Calculated properties

crystal  space group  functional  density of states within about 0.4 eV of the Fermi level [states/eV per atom]
4Hb-TaS2  P6_3/mmc, hexagonal  r²SCAN+rVV10+SOC  0.499